formula & case & theory & remark & result \\
\hline
the reaction HCO* → CH* + O* on Al-terminated RuAl(100) & - & optB88-vdW//rev-vdW-DF2 & not checked against measurements & ΔE of reaction with adsorbates at infinite separation -0.51 eV \\
the reaction Hf(N(CH3)2)N* → Hf(N(CH3)2)* + N* on Hf/N-terminated HfN(100) & - & r2SCAN+rVV10//rev-vdW-DF2 & this method puts whole depositions too far uphill; the program warned about an electronic state & ΔE of reaction with adsorbates at infinite separation 2.71 eV \\
AlHCl₂(ads) → AlCl₂(ads) + H(ads) on the Ni(111) surface & - & r2SCAN+rVV10//rev-vdW-DF2 & this method puts whole depositions too far uphill & ΔE of reaction with adsorbates at infinite separation -0.70 eV \\
CH$_{2}$C(C)CH* dissociation into CH$_{2}$CC* and CH* on O-precovered Ru(0001) (3.9 O/nm²) & 1.02 nm² cell & r2SCAN+rVV10//rev-vdW-DF2 & not checked against measurements & ΔE of reaction with adsorbates at infinite separation -0.30 eV \\
the reaction CHNH2* → CNH2* + H* on Si-terminated IrSi(011) (axes b < a < c) & - & RPBE//rev-vdW-DF2 & not checked against measurements & ΔE of reaction with adsorbates at infinite separation 0.11 eV \\
OH-terminated amorphous SiO$_{2}$ (4.1 OH nm⁻²) & reaction O-H* + Hf(NMe2)4 → O-Hf(NMe2)3* + HNMe2 (Hf(NMe2)4 = tetrakis(dimethylamido)hafnium) at a full inhibitor layer of HCOOH (bound by HCOOH + OH* → CHO2* + H2O; 4.1 per nm²), less one molecule per cell,, 1.45 nm² cell & ωB97M-V//r2SCAN+rVV10 & not checked against measurements; one patch of a glass that a learned potential made; the slab has a lower form & energy change of reaction from isolated reactants to adsorbed products -2.36 eV; energy of the separated products relative to the separated reactants -1.75 eV \\
clean (111) surface of Cu$_{2}$O & ligand transfer O* + SF4 → O-SF3* + F*, which hands F to a top Cu atom (originally bonded to 1 O), 1.24 nm² cell & r2SCAN+rVV10 & not checked against measurements; its electronic state is in doubt; other bonds change too & reaction energy referenced to the separated reactants -2.32 eV \\
reaction Ti(NH$_{2}$)I* + H* → Ti(NH$_{2}$)* + HI* on the N/Ti-terminated TiN(100) surface & - & optB88-vdW//rev-vdW-DF2 & this method puts whole depositions too far uphill & ΔE of reaction with adsorbates at infinite separation 2.74 eV \\
the reaction Mo(CH2CHCHCH2)* → Mo* + CH2CHCHCH2* on Mo(110) & - & rev-vdW-DF2 & this method puts whole depositions too far uphill & ΔE of reaction with adsorbates at infinite separation 0.05 eV \\
CH$_{3}$CHCH$_{2}$* → CH$_{3}$CHCH* + H* on the Al-terminated θ-CuAl$_{2}$(001) surface & - & optB88-vdW//rev-vdW-DF2 & not checked against measurements & ΔE of reaction with adsorbates at infinite separation -0.01 eV \\
OH-terminated amorphous HfO$_{2}$ (6.7 OH nm⁻²) & reaction O-H* + Hf(NMe2)4 → O-Hf(NMe2)3* + HNMe2 (Hf(NMe2)4 = tetrakis(dimethylamido)hafnium) at a full inhibitor layer of trimethoxy(propyl)silane (bound by Si(nPr)(OMe)3 + H* → SiC5H13O2* + CH4O; 2.5 per nm²), less one molecule per cell,, 1.19 nm² cell & rev-vdW-DF2//r2SCAN+rVV10 & not checked against measurements; one patch of a glass that a learned potential made & energy change of reaction from isolated reactants to adsorbed products -0.61 eV; energy of the separated products relative to the separated reactants -0.05 eV \\
decomposition of adsorbed CH$_{3}$NH to adsorbed CH$_{3}$ and adsorbed NH on the Cu(111) surface & - & optB88-vdW//rev-vdW-DF2 & not checked against measurements & ΔE of reaction with adsorbates at infinite separation 0.54 eV \\
the reaction MoO2(HBr)NBr* → MoO2NBr* + HBr* on Mo/N-terminated β-Mo2N(001) & - & RPBE//rev-vdW-DF2 & this method puts whole depositions too far uphill & ΔE of reaction with adsorbates at infinite separation -0.06 eV \\
TiO$_{2}$ (rutile, P4₂/mnm, clean (110) surface) & etch step HBr(g) → Br (on 1 Ti) + H (on 1 O) (HBr splitting its H-Br bond, starting over Ti and O), 1.15 nm² cell & HSE06-D3(BJ)//r2SCAN+rVV10 & not checked against measurements; sensitive to the slab's thickness & reaction energy referenced to the separated reactants -1.72 eV \\
OH-terminated amorphous Ta$_{2}$O$_{5}$ (4.7 OH nm⁻²) & reaction O-H* + Mo(NtBu)2(NMe2)2 → O-Mo(NtBu)(NHtBu)(NMe2)2* (Mo(NtBu)2(NMe2)2 = bis(tert-butylimido)bis(dimethylamido)molybdenum), 1.27 nm² cell & ωB97M-V//r2SCAN+rVV10 & not checked against measurements; one patch of a glass that a learned potential made; the slab has a lower form & energy change of reaction from isolated reactants to adsorbed products -1.88 eV \\
surface decomposition of SiH$_{3}$N(CH$_{3}$)$_{2}$* to SiH$_{2}$N(CH$_{3}$)$_{2}$* + H* on the Si termination of tetragonal-phase WSi$_{2}$(112) & - & r2SCAN+rVV10//rev-vdW-DF2 & not checked against measurements & ΔE of reaction with adsorbates at infinite separation -1.20 eV \\
conversion of the ring species cyclo[C(C)CHCHCHCH]* to cyclo[C(C)CCHCHCH]* with release of H* onto Ir(211) & - & optB88-vdW//rev-vdW-DF2 & not checked against measurements & ΔE of reaction with adsorbates at infinite separation 0.00 eV \\
bare W(110) & reaction Mo(NtBu)2(NMe2)2 → Mo(NtBu)2(NMe2)* + NMe2* (Mo(NtBu)2(NMe2)2 = bis(tert-butylimido)bis(dimethylamido)molybdenum), 1.48 nm² cell & RPBE//r2SCAN+rVV10 & not checked against measurements & energy change of reaction from isolated reactants to adsorbed products -1.51 eV \\
the reaction (Cp)* → cyclo[CCHCHCHCH]* + H* on Si-terminated TaSi2(10-12) & - & RPBE//rev-vdW-DF2 & not checked against measurements & ΔE of reaction with adsorbates at infinite separation -0.14 eV \\
the reaction CH2* → CH* + H* on Ni/Si-terminated NiSi(111) & - & optB88-vdW//rev-vdW-DF2 & not checked against measurements & ΔE of reaction with adsorbates at infinite separation 0.04 eV \\
H atom transfer from adsorbed CH$_{2}$CH to the Al-terminated Al$_{3}$Ti(110) surface, leaving C$_{2}$H$_{2}$* & - & optB88-vdW//rev-vdW-DF2 & not checked against measurements & ΔE of reaction with adsorbates at infinite separation -0.04 eV \\
porous OSG (SiCOH) network of composition Si$_{27}$C$_{18}$O$_{45}$H$_{54}$ with three Si atoms for every two methyl groups & reaction Si-O + HF → Si-F + H-O of one molecule with one Si-O bond, lowest found in a search over such bonds & PBE0-D3(BJ) on r2SCAN+rVV10 geometries & the same calculation in r2SCAN+rVV10 missed its lab check on reaction energies; the glass is a bond-switching model & net reaction energy E$_{rxn}$ (reference: molecule in vacuum and empty glass matrix, negative values favorable) -0.64 eV \\
a-Si$_{3}$N$_{4}$ slab terminated by NH$_{2}$ (4.3 nm⁻²) and NH (4.3 nm⁻²) & reaction Ru(tmm)(CO)3 → Ru(tmm)(CO)2* + CO (Ru(tmm)(CO)3 = tricarbonyl(trimethylenemethane)ruthenium) at a full inhibitor layer of acetic acid (bound by AcOH + NH2* → C2H3O2* + NH3; 4.3 per nm²), 1.16 nm² cell & HSE06-D3(BJ)//r2SCAN+rVV10 & not checked against measurements; its edge-sharing tetrahedra may be unusually reactive; one patch of a glass that a learned potential made; the slab has a lower form & energy of the separated products relative to the separated reactants 1.42 eV \\
CCCC* → 2 C2* on Al/Sc-terminated Al$_{3}$Sc(111) & - & rev-vdW-DF2 & not checked against measurements; the surface itself rearranges & ΔE of reaction with adsorbates at infinite separation -0.57 eV \\